Calculated properties

- Ge_2Si≡Ge• defect near the interface of SiO2 on unstrained Si0.25Ge0.75(001), 0.5 Å into the Si0.25Ge0.75 from interface 2, total charge -1, reaction: Ge-H + H in a bond of the channel → bare Ge + H2: r2SCAN meta-GGA (remark: one path at one site in one model; the bonds that change differ from those named; the products have a lower arrangement; the same calculation in HSE06 missed its lab check) energy of the final state relative to the neutral dangling bond alone, H2 in the gas and an electron at the conduction edge of Si0.25Ge0.75 0.11 eV